DFT results

[DFT-r2SCAN] V_O with added H near the a-ZrO₂/a-Al₂O₃ interface, within non-crystalline ZrO₂, 1.8 Å from interface no. 1 (remark: one site in one model; a lower structure may be missing; the passivant doesn't stay bonded at the defect; its depth differs with its charge; not checked against measurements): passivation reaction energy (negative if exothermic) exchanging atoms with H2 molecules (Fermi level at mid-gap of amorphous ZrO2) = 0.27 eV
[DFT-r2SCAN] indium zinc oxide (amorphous, 2 In per 1 Zn), O atom (bonded to 2 In and 2 Zn at 1.90 to 2.34 Å), non-defective cell, melt-quench realization 7 (remark: such values missed their lab check; a learned potential made the glass): quadrupole coupling C_Q of ¹⁷O = -1.73 MHz, field-gradient asymmetry η = 0.57